Q: What does rev-vdW-DF2 give for HCOOH adsorbed on Ru(0001) precovered with 5.9 CH3 per nm² (1.02 nm² cell)?
A: The shortest bond from adsorbate O to surface Ru is 2.21 Å, the longest O-C bond length within the adsorbate is 1.31 Å, the C-H bond length within the adsorbate is 1.10 Å and the O-H bond length within the adsorbate is 1.04 Å.